Computed values

When the Hf2AsP (11-20) surface [R3m] (film thickness 5.5 Å) is calculated with DFT (PBEsol), the density of states within about 0.2 eV of the Fermi energy is 0.490 states/eV per atom.
We ran r2SCAN+D3(BJ)+SOC on Rh7In3 [C2/m] and found that its density of states within about 0.2 eV of the Fermi energy is 0.980 states/eV per atom.
When SnGa2Pt7 [I4/mmm] is calculated with LDA (VWN), the density of states within about 0.2 eV of the Fermi energy is 0.334 states/eV per atom.
When the Al2Mo (0 0 1) surface [Cmcm] (film thickness 11.0 Å) is calculated with SCAN+rVV10, the density of states within about 0.2 eV of the Fermi energy is 0.566 states/eV per atom.
When the (101) surface of YbCuSb2 [P4/nmm] (11.7 Å film) is calculated with DFT (r2SCAN) (remark: doubtful), the density of states within about 0.2 eV of the Fermi energy is 1.411 states/eV per atom.
When the Sc2Ca2Sb2P (1 0 0) surface [I4/mmm] (film thickness 9.7 Å) is calculated with r2SCAN+SOC, the density of states within about 0.2 eV of the Fermi energy is 0.639 states/eV per atom.
When the GaNb2N (11-20) surface [P63/mmc] (film thickness 7.8 Å) is calculated with DFT (PBEsol), the density of states within about 0.2 eV of the Fermi energy is 0.663 states/eV per atom.
When the Cu2NiRu (11-20) surface [R3m] (film thickness 7.7 Å) is calculated with hybrid DFT (HSE06) (remark: doubtful: the cells may be in different spin or electronic states, so their differences needn't come from the stated change), the density of states within about 0.2 eV of the Fermi energy is 0.490 states/eV per atom.
We ran DFT (PBEsol) on GaNi2V [I4/mmm] and found that its density of states within about 0.2 eV of the Fermi energy is 0.914 states/eV per atom, its Fermi velocity averaged over the Fermi surface is 2.047 10⁵ m/s, its Voigt–Reuss–Hill shear modulus is 44.95 GPa, its Hill Young's modulus EH is 125.7 GPa, its c11 is 313.9 GPa and its c12 is 100.9 GPa.
We ran optB88-vdW on the Ir2BaAs2 (1 0 1) surface [I4/mmm] (film thickness 15.4 Å) and found that its density of states within about 0.2 eV of the Fermi energy is 0.393 states/eV per atom.
When Ru3Ir [Pmmn] is calculated with hybrid DFT (HSE06), the density of states within about 0.2 eV of the Fermi energy is 0.659 states/eV per atom.
When the AlTa3 (0 0 1) surface [Cmcm] (film thickness 4.7 Å) is calculated with DFT (r2SCAN), the density of states within about 0.2 eV of the Fermi energy is 1.130 states/eV per atom.
We ran AM05 on Y3PTe2 [P-3m1] and found that its density of states within about 0.2 eV of the Fermi energy is 0.453 states/eV per atom.
We ran DFT (LDA) on Ag5ZrSc4 [P4/mmm] and found that its density of states within about 0.2 eV of the Fermi energy is 0.994 states/eV per atom.
We ran HSE12 on AuPt2Hf [P4/mmm] and found that its density of states within about 0.2 eV of the Fermi energy is 0.201 states/eV per atom and its Fermi velocity averaged over the Fermi surface is 9.452 10⁵ m/s.
When the (11-20) surface of TaNiCu [P-6m2] (10.3 Å film) is calculated with hybrid DFT (HSE06) (remark: doubtful: the k-mesh, or the interpolation on it, may be too coarse), the density of states within about 0.2 eV of the Fermi energy is 0.488 states/eV per atom.
When the Zn3Cu2Nb (1 1 0) surface [P4/mmm] (film thickness 4.0 Å) is calculated with GAM, the density of states within about 0.2 eV of the Fermi energy is 0.630 states/eV per atom.
When Mo5Ta3 [I4mm] is calculated with DFT (LDA), the density of states within about 0.2 eV of the Fermi energy is 0.503 states/eV per atom.
When the Ga8Ni6Mg (0001) surface [R-3] (film thickness 9.6 Å) is calculated with DFT (r2SCAN), the density of states within about 0.2 eV of the Fermi energy is 0.297 states/eV per atom.
We ran DFT (LDA) on the Ga2Ni3Mn (10-10) surface [P-3m1] (film thickness 3.5 Å) and found that its density of states within about 0.2 eV of the Fermi energy is 0.655 states/eV per atom, its spin polarization near the Fermi level is -39.36 % and its largest local magnetic moment (spin contribution) is 3.796 μ_B.
We ran DFT (PBEsol) on the In2AuCa (0 1 0) surface [Cmcm] (film thickness 10.8 Å) (remark: doubtful) and found that its density of states within about 0.2 eV of the Fermi energy is 0.363 states/eV per atom.
We ran DFT (PBEsol) on the NiFeCaAs2 (1 0 0) surface [I-4m2] (film thickness 7.9 Å) (remark: not the ground state) and found that its density of states within about 0.2 eV of the Fermi energy is 0.791 states/eV per atom, its spin polarization near the Fermi level is -18.92 % and its largest local magnetic moment (spin contribution) is 1.496 μ_B.
When the Ga2Pt2ScSr (11-20) surface [P-3m1] (film thickness 8.8 Å) is calculated with DFT (PBEsol), the density of states within about 0.2 eV of the Fermi energy is 0.698 states/eV per atom.
When the GaVO2 (11-20) surface [R-3m] (film thickness 6.9 Å) is calculated with DFT (PBEsol), the density of states within about 0.2 eV of the Fermi energy is 0.571 states/eV per atom.